hexagonal ordered Ba0.5Ca0.5As (P-62m) by r²SCAN + SOC (remark: The undoped crystal's own electrons and holes change the coefficient by 10 μV/K or more up to 10¹⁹ per cm³ at 300 K, up to 10²⁰ at 600 K and up to 10²⁰ at 900 K, and the second set's often at heavier doping and lower temperature too. Those values, of which some even have their sign reversed, hang on the gap, and on giving electrons and holes the same relaxation time. r2SCAN usually makes a gap too narrow. HSE06 gives these bands a gap of 0.46 eV) => undoped carriers of each sign (300 K) 8.1e+17 per cm³, undoped carriers of each sign (600 K) 1.3e+19 per cm³, undoped carriers of each sign (900 K) 4.8e+19 per cm³
trigonal SrMg2As2 (P-3m1) by r²SCAN + SOC => undoped carriers of each sign (900 K) 4.7e+15 per cm³
α-mercury(I) molybdate by r²SCAN + SOC => undoped carriers of each sign (900 K) 1.8e+15 per cm³
1T'-molybdenum(IV) telluride by HSE06 + SOC => undoped carriers of each sign (300 K) 4.4e+19 per cm³, undoped carriers of each sign (600 K) 1.2e+20 per cm³, undoped carriers of each sign (900 K) 2.1e+20 per cm³
orthorhombic In5As3S3 (Pmm2) by r²SCAN + SOC (remark: The undoped crystal's own electrons and holes change the coefficient by 10 μV/K or more up to 10¹⁸ per cm³ at 900 K, and the second set's often at heavier doping and lower temperature too. Those values hang on the gap, and on giving electrons and holes the same relaxation time. r2SCAN usually makes a gap too narrow. HSE06 gives these bands a gap of 0.98 eV) => undoped carriers of each sign (600 K) 2e+16 per cm³, undoped carriers of each sign (900 K) 3.4e+17 per cm³
In2SeS2 (P-3m1) by r²SCAN + SOC (remark: The undoped crystal's own electrons and holes change the coefficient by 10 μV/K or more up to 10¹⁸ per cm³ at 600 K and up to 10²⁰ at 900 K, and the second set's often at heavier doping and lower temperature too. Those values, of which some even have their sign reversed, hang on the gap, and on giving electrons and holes the same relaxation time. r2SCAN usually makes a gap too narrow. HSE06 gives these bands a gap of 1.02 eV) => undoped carriers of each sign (600 K) 2.8e+17 per cm³, undoped carriers of each sign (900 K) 4.4e+18 per cm³
tetragonal MgRuSn4 (I4/mcm) by r²SCAN + SOC (remark: The undoped crystal's own electrons and holes change the coefficient by 10 μV/K or more up to 10²¹ per cm³ at 300 K, up to 10²¹ at 600 K and up to 10²¹ at 900 K, and the second set's often at heavier doping and lower temperature too. Those values, of which some even have their sign reversed, hang on the overlap, and on giving electrons and holes the same relaxation time. HSE06 gives these bands no gap) => undoped carriers of each sign (300 K) 5.2e+20 per cm³, undoped carriers of each sign (600 K) 6e+20 per cm³, undoped carriers of each sign (900 K) 7e+20 per cm³
trigonal K2PdC2 (P-3m1) by r²SCAN + SOC => undoped carriers of each sign (900 K) 3.1e+16 per cm³
half-Heusler LiAlGe by r²SCAN + SOC (remark: The undoped crystal's own electrons and holes change the coefficient by 10 μV/K or more up to 10¹⁸ per cm³ at 300 K, up to 10¹⁹ at 600 K and up to 10²⁰ at 900 K, and the second set's often at heavier doping and lower temperature too. Those values hang on the gap, and on giving electrons and holes the same relaxation time. r2SCAN usually makes a gap too narrow. HSE06 gives these bands a gap of 0.35 eV) => undoped carriers of each sign (300 K) 1.2e+17 per cm³, undoped carriers of each sign (600 K) 3.6e+18 per cm³, undoped carriers of each sign (900 K) 1.5e+19 per cm³
NbSeBr3 (P2/c) by HSE06 + SOC => undoped carriers of each sign (900 K) 1.3e+16 per cm³
monoclinic Li2TaO3 (C2/m) by r²SCAN + SOC (remark: The undoped crystal's own electrons and holes change the coefficient by 10 μV/K or more up to 10¹⁸ per cm³ at 600 K and up to 10¹⁹ at 900 K, and the second set's often at heavier doping and lower temperature too. Those values hang on the gap, and on giving electrons and holes the same relaxation time. r2SCAN usually makes a gap too narrow. HSE06 gives these bands a gap of 1.46 eV) => undoped carriers of each sign (600 K) 5.2e+17 per cm³, undoped carriers of each sign (900 K) 9.2e+18 per cm³
cubic perovskite rubidium lead trichloride by HSE06 + SOC => undoped carriers of each sign (900 K) 2e+15 per cm³